First-principles data

Task: estimate the PBEsol result for Y3Sc2AlN6 (Pmm2).
Answer: formation energy from the elements -1.72 eV atom⁻¹

Task: estimate the MS-B86bl result for IrRhGa4 (P4/mmm).
Answer: formation energy from the elements -0.44 eV atom⁻¹

Task: estimate the r²SCAN result for CrCo4Ga3 (Pmmm) (remark: doubtful).
Answer: formation energy from the elements -0.14 eV atom⁻¹

Task: estimate the HSE06 result for Mg2Al2CdS6 (C2/m) (remark: doubtful: it includes the strain energy of another functional's geometry).
Answer: formation energy from the elements -1.17 eV atom⁻¹

Task: estimate the LAK result for HfFeRhIn (P-42m) (remark: doubtful: it includes the strain energy of another functional's geometry).
Answer: formation energy from the elements -0.24 eV atom⁻¹

Task: estimate the PBEsol result for TiRh (Pmma).
Answer: formation energy from the elements -0.76 eV atom⁻¹
Experiment gives TiRh (phase not stated) a formation enthalpy of -143 kJ/mol (calorimetry at 1400 K, high-temperature mixing calorimetry).

Q: What does MACE-MPA-0 (machine-learned potential) give for Mn5P3 (I4/mcm)?
A: The formation energy from the elements is -0.45 eV atom⁻¹.

Task: estimate the r²SCAN result for Cs2TcF6 (P-3m1).
Answer: formation energy from the elements -2.66 eV atom⁻¹